Calculated properties

We ran r2SCAN meta-GGA on Cu3Ga (space group Pm-3m) and found that its lowest Γ-point phonon frequency excluding acoustic modes (imaginary reported as negative) is 156.5 cm⁻¹.
We ran LAK on Nb2AsP (space group Imm2) and found that its ΔHf is -0.85 eV/atom.
We ran r2SCAN meta-GGA on Y3Lu5O4 (space group C2, no. 5) (remark: without LO-TO splitting) and found that its top zone-centre optical mode is 398 cm⁻¹.
We ran GGA-PBEsol on VTaCN (space group P-6m2, no. 187) and found that its Debye temperature from elastic constants is 494.5 K.
When Mg2PdNi (space group P4/mmm, no. 123) is calculated with HISS, the calculated E_gap is 0.00 eV.
When NbNi5 (space group Cmmm) is calculated with GGA-PBEsol, the calculated E_gap is 0.00 eV.
When Al3BP4 (space group Amm2, no. 38) is calculated with GFN1-xTB (tight binding), the volume per atom is 19.1 Å^3/atom.
We ran r2SCAN meta-GGA on ScNb2Zn6 (space group P6/mmm, no. 191) and found that its electronic DOS in a window of about ±0.2 eV centered on the Fermi energy is 0.585 states/eV per atom.
When Cu4Ni2Sn3Sb3 (space group R32, no. 155) (+1% equibiaxial strain in (11-20)) is calculated with r2SCAN meta-GGA, the length of lattice vector c is 15.26 angstrom, the mass per unit volume is 8.229 g/cm3, the mean distance to the closest neighbouring atom is 2.572 angstrom, the distance from tin to the closest atom in its first coordination shell is 2.654 angstrom, the longest Sn–X distance (X = first-shell neighbor) is 2.726 angstrom and the strain perpendicular to the (11-20) plane is -0.969 %.
When In3Ga2P3As2 (space group Imm2) is calculated with GAM, the volume per atom is 25.7 Å^3/atom.
We ran HSE06 hybrid DFT on Y2ZrO3 (space group I4/mmm, no. 139) (remark: doubtful) and found that its electronic DOS in a window of about ±0.2 eV centered on the Fermi energy is 0.206 states/eV per atom.
We ran B3LYP on Au2AlBSe4 (space group I-4, no. 82) and found that its calculated direct band gap is 1.591 eV.
When Ba2RuZnN (space group P4/mmm, no. 123) is calculated with r2SCAN meta-GGA, the electronic DOS in a window of about ±0.2 eV centered on the Fermi energy is 0.539 states/eV per atom, the shear modulus (VRH average) is 29.75 GPa, the E_Hill is 76.50 GPa, the elastic tensor component C11 is 97.78 GPa, the elastic tensor component C12 is 14.88 GPa and the elastic tensor component C13 is 25.17 GPa.
When FeCo2PtB2 (space group Fmm2, no. 42) is calculated with HSE06 hybrid DFT, the volume per atom is 10.1 Å^3/atom.
When Y3Zn2In (space group P4/mmm, no. 123) is calculated with DFT-LDA, the ΔHf is -0.47 eV/atom.
When WPt2 (space group Immm) (+2% biaxial strain in the (001) plane) is calculated with HSE12, the calculated E_gap is 0.00 eV.
When Ge3C (space group P6_3mc, no. 186) is calculated with r2SCAN+rVV10, the ΔHf is 0.56 eV/atom.
We ran GGA-PBEsol on RbCdYBr6 (space group P312, no. 149) and found that its CBM effective mass is 0.56 m₀.
We ran PBEsol+DMFT on TiPt2Al (space group Fm-3m, no. 225) and found that its largest long-lived d-shell local moment in the paramagnetic state is 0.165 Bohr magnetons, its maximum short-time (τ = 0) d-shell moment is 1.542 Bohr magnetons and its quasiparticle mass renormalisation is 1.112.
When BaSrCu2Cr2As4 (space group C222) is calculated with HSE06 hybrid DFT, the volume per atom is 21.6 Å^3/atom.
When K2PbF2Cl2 (space group I4/mmm, no. 139) is calculated with SevenNet-l3i5 (machine-learned potential), the shear modulus (VRH average) is 10.76 GPa, the E_Hill is 28.00 GPa, the elastic tensor component C11 is 60.79 GPa, the elastic tensor component C12 is 11.36 GPa, the elastic tensor component C13 is 9.56 GPa and the elastic tensor component C33 is 35.13 GPa.
When MgScIrNi (space group F-43m) is calculated with r2SCAN meta-GGA (remark: without LO-TO splitting), the top zone-centre optical mode is 315 cm⁻¹.
We ran r2SCAN meta-GGA on PdAuO2 (space group P6_3/mmc, no. 194) and found that its electronic DOS in a window of about ±0.2 eV centered on the Fermi energy is 0.644 states/eV per atom.
When CuBiOTe (space group P4/nmm, no. 129) (+1.5% [100] uniaxial strain) is calculated with r2SCAN meta-GGA (remark: without LO-TO splitting), the top zone-centre optical mode is 369 cm⁻¹.